Calculated properties

formula	symmetry	case	method	H2S adsorption energy ΔE_ads in the molecular state from r2SCAN [eV]
orthorhombic AsPd3S3Se2(100) surface	P2_12_12_1	-	r²SCAN	-0.88
Pd2SbAs2P	Pca21	(010) surface	r²SCAN	-0.15